gas-phase dissociative electron attachment e⁻ + SiMe(OH) → SiMe + OH⁻ | r2SCAN-D4//ωB97X-D3(BJ) (remark: not checked against measurements) | thermodynamic energy threshold E_thr at 0 K 3.47 eV
the gas-phase dissociative electron attachment e⁻ + BCl(NH2) → B(NH2) + Cl⁻ | B2GP-PLYP-D3(BJ)//ωB97X-D3(BJ) (remark: not checked against measurements) | thermodynamic energy threshold E_thr at 0 K 0.26 eV
interstitial O in amorphous InGaZnO4 of low density (5.53 g/cm³), at a site where it rests at charge 0 as a peroxide ion, with O bonded to Ga at 1.91 Å, Zn at 2.02 Å, and O bonded to Zn at 1.90 Å, In at 2.20 Å | HSE06 (relaxed in HSE06) (remark: a learned potential made the glass; not checked against measurements, and a related check on crystals missed; one site in one model) | (2-/0) transition level above the valence band 1.42 eV
tungsten hemicarbide (space group #162), Cu_i diffusion | optB86b-vdW on r2SCAN geometries (remark: not checked against measurements) | migration barrier within the (001) plane 1.86 eV | upper bound on the migration barrier for three-dimensional diffusion 3.10 eV | solution energy at the highest saddle point, relative to bulk Cu 5.04 eV
dehydrated amorphous SiO2 with strained, exposed Si sites and 1.4 free OH/nm², C atom (bonded to 3 H and Si; one of 3 alike) of intact adsorbed trimethyl(pyrrolidino)silane, surface coverage 0.69 nm⁻² | r2SCAN on r2SCAN+rVV10 geometries (remark: one small patch, and a learned potential made the glass; the surface is metastable, as it has a lower form) | atoms-in-molecules (AIM) charge on C in the ground state -0.66 e | net Bader charge of the core-ionized carbon atom, core-hole charge included -1.42 e | change in adsorbate Bader electron population from the ground state to the core-hole state (overestimates electron transfer) 0.07 | difference between the highest and lowest initial-state C 1s shifts of like atoms 0.27 eV
Ga_Sn in free-standing monolayer 1T-SnS2 | rev-vdW-DF2 (remark: the same atoms are lower as another defect; such values missed their lab check) | (1+/2+) double donor level above the valence band -1.07 eV | (1+/2+) double donor level below the conduction band 2.55 eV | CTL (+2/+1) w.r.t. vacuum -8.01 eV
Si0.5Ge0.5(100) (2×1) reconstruction with one Cl on each atom of the dimers, etch step Cl2(g) → Cl (near the surface, with no covalent bond to it) + Cl (on a further Si), with none of the surface's bonds parted (the first reaction of Cl2 near the Si-Si back bond of (*Si)SiCl3; once the site has reacted with 2 Cl2), lateral cell area of 1.22 nm² | rev-vdW-DF2//r2SCAN+rVV10 (remark: r2SCAN+rVV10 missed its lab check on barriers; a higher saddle may lie on the way; a lower path may exist; another bond may react more easily; includes the strain of a crowded layer; one random arrangement of the alloy) | E(TS) − E(adsorbed state) 0.90 eV | ETS − E_separated reactants 0.71 eV | backward reaction barrier -0.01 eV | overall activation barrier (maximum energy increase from any state to a subsequent one) 0.91 eV
amorphous HfO2 with 6.7 OH/nm², reaction HfCp2Cl2 → HfC10H10Cl* + Cl* (HfCp2Cl2 = dichlorobis(cyclopentadienyl)hafnium), surface cell area 1.19 nm², p = 10 Pa | transition-state theory on r2SCAN+rVV10 (remark: this method missed its lab check on sticking probabilities; one patch of a glass that a learned potential made; the product can fall back, so it assumes a further step that takes 1 s; the saddle covers only part of the step; with estimated vibrations) | log10(r_net / s⁻¹) per site at 150 °C, competing reactions neglected -1.6 | log10(r_net / s⁻¹) per site at 250 °C, competing reactions neglected -1.5 | log10(r_net / s⁻¹) per site at 350 °C, competing reactions neglected -3.6 | log10(r_net / s⁻¹) per site at 450 °C, competing reactions neglected -5.1
neutral Ar atom interacting with a neutral Ni atom in vacuum, lowest electronic state found, relative to the separated-atom limit | scalar-relativistic Hartree-Fock (remark: not checked against measurements) | interaction energy at a separation of 1.1 Å 46.57 eV | interaction energy at a separation of 1.2 Å 32.12 eV | interaction energy at a separation of 1.3 Å 22.56 eV | interaction energy at a separation of 1.4 Å 16.11 eV | interaction energy at a separation of 1.5 Å 11.28 eV | interaction energy at a separation of 1.6 Å 8.111 eV
4H-SiC (space group P63mc), vacancy of C, on the quasi-cubic site of C, net spin 0 μB at charge 0 and 1 μB at charge -1 | DD-r2SCAN (remark: a lower electronic state was found; one charge is never the lowest (negative U); such values missed their lab check) | reorganisation energy λ for q = 0, starting at the q = -1 equilibrium geometry 0.77 eV | Huang–Rhys factor S for relaxation in charge state 0 from the geometry of charge state -1 21 | effective mode energy in charge state 0, one-dimensional 0/-1 configuration coordinate 34 meV | reorganisation energy λ for q = -1, starting at the q = 0 equilibrium geometry 0.57 eV | Huang–Rhys factor S for relaxation in charge state -1 from the geometry of charge state 0 18 | effective mode energy in charge state -1, one-dimensional 0/-1 configuration coordinate 27 meV
reaction Ti(CH3CH(CH3)O)4(NH2)* → Ti(CH3CH(CH3)O)4* + NH2* on N/Ti-terminated TiN(100) | optB88-vdW//rev-vdW-DF2 (remark: the same calculation in rev-vdW-DF2 missed its lab check) | reaction barrier measured from the adsorbed reactant 1.01 eV
Nb single atom on freestanding graphene with a one-hexagon pore whose 6 edge atoms are singly passivated by H | rev-vdW-DF2 on r2SCAN+rVV10 geometries (remark: the same calculation in r2SCAN+rVV10 missed its lab check; a lower state that displaces an atom of the sheet isn't counted) | binding energy at the most stable site, relative to the free atom (positive = bound) 2.32 eV | energy at the most stable site relative to an adatom on the pristine sheet -0.85 eV